HSE06 gives Zn8S6TeSe in Pm a computed band gap of 1.80 eV.

evGW0@PBEsol predicts that MgCd2Zn3S6 in No. 157 has a computed band gap of 3.15 eV.

GGA-PBEsol predicts that a Ca2HfPbO6(0 1 0) slab in No. 14 (8.7-Å-thick slab) has a computed band gap of 1.54 eV.

GW (G₀W₀@r2SCAN) predicts that HfPd2O6 in P-31m has a computed band gap of 2.48 eV.

HSE06 gives a RhIn2(1 0 1) slab in No. 140 (6.4-Å-thick slab) a computed band gap of 0.00 eV.

HSE06 gives the (110) surface of Nb2W6Mo3 in C2/m (8.8 Å film) a computed band gap of 0.00 eV.

r²SCAN gives SrBiCuS2Te in Cmcm a computed band gap of 0.83 eV.

r²SCAN gives an ordered Hf0.5Ti0.5Ni(1 0 0) slab in No. 11 (9.5-Å-thick slab) a computed band gap of 0.00 eV.

r²SCAN gives SrAg4Ge2 in No. 65 a computed band gap of 0.00 eV.

HSE06 gives the (001) surface of SrCa3Rh in P-1 (14.1 Å film) a computed band gap of 0.00 eV.

GGA-PBEsol gives TaMn4Al3 in No. 123 a computed band gap of 0.00 eV.

HSE06 predicts that a LaIn3Bi2(0 0 1) slab in No. 15 (4.6-Å-thick slab) has a computed band gap of 0.26 eV.